Simulation summary

- Tl2Cu2NpS4 (C2/m, no. 12): r²SCAN (remark: without LO-TO splitting) highest Γ-point phonon frequency 301 cm⁻¹
- Ca2ZrF8 (I-42m): r²SCAN (remark: has imaginary modes; without LO-TO splitting) highest Γ-point phonon frequency 595 cm⁻¹
- Ni(O2)2F2 (Pca21): r²SCAN+rVV10 (remark: without LO-TO splitting) highest Γ-point phonon frequency 1528 cm⁻¹
- BaSeS2 (P-421m, no. 113): r²SCAN+rVV10 (remark: without LO-TO splitting) highest Γ-point phonon frequency 365 cm⁻¹